Crystal & Case & Method & Minimum nonbonded Ta(ads)···N(surf) distance [Å] & Largest change in Ta–Cl bond distance upon adsorption [Å] \\
\hline
TaCl5 on a single free h-BN sheet & coverage 0.74 per nm², intact & r2SCAN+rVV10 & 3.75 & 0.038 \\